compound & space group & case & theory & remark & result \\
\hline
rhombohedral Hf$_2$Ti$_2$NbN$_5$ & #160 & - & TPSS & doubtful: it includes the strain energy of another functional's geometry & heat of formation -1.67 eV/atom \\
trigonal CdZnS$_2$ & #156 & (10$\bar{1}$0) biaxial strain, ε = +3% & Stillinger-Weber (force field) & - & V/N 23.0 Å3/atom \\
rhombohedral TiNbCSi & #160 & - & PET-OMAD-S (machine-learned potential) & - & arithmetic mean of the Voigt and Reuss shear moduli 61.81 GPa; VRH-averaged elastic modulus E 165.6 GPa; single-crystal elastic constant C11 269.5 GPa; single-crystal elastic constant C12 112.1 GPa; single-crystal elastic constant C13 120.6 GPa; single-crystal elastic constant C33 310.0 GPa \\
GaNO4 & I-4 & on the lattice of AlNO4 & PBEsol & - & calculated bandgap 4.29 eV \\
tetragonal Cs$_2$PbSnCl$_6$ & #83 & -2% uniaxial deformation along [110] & r²SCAN & - & calculated minimum direct band gap 1.633 eV \\
Be2TaVC2 & P-6m2 & - & LDA & - & calculated bandgap 0.00 eV \\
VSiC2 & P-4m2 & - & PBE & - & magnetic moment 0.17 μ_B/atom \\
orthorhombic PIN (Pb$_2$InNbO$_6$) & #38 & (100) biaxial strain, ε = +1% & PBE & - & longest center-to-vertex distance in the O coordination polyhedron 2.701 Å; (100) out-of-plane strain -0.726 % \\
tetragonal Fe$_2$Pt$_3$Ni$_3$ & #99 & (001) biaxial strain, ε = +0.75% & PBEsol & - & a-axis length 3.774 Å; c-axis lattice parameter 7.101 Å; D$_{calc}$ 14.34 g cm⁻³; nearest-neighbor distance averaged over all atoms 2.517 Å; shortest Pt–neighbor distance in the first coordination shell 2.547 Å; longest center-to-vertex distance in the Pt coordination polyhedron 2.750 Å \\
cubic Pr$_2$NiTiO$_6$ & #225 & under 4 GPa & r²SCAN & - & magnetic moment 0.60 μ_B/atom \\
rhombohedral LaYAl$_2$O$_6$ & #155 & -1.2% uniaxial deformation along [0001] & PBEsol & - & mean ε$_{trans}$ 0.235 % \\
trigonal CdZnSeTe & #156 & +0.8% uniaxial deformation along [11$\bar{2}$0] & PBEsol & - & mean ε$_{trans}$ -0.256 % \\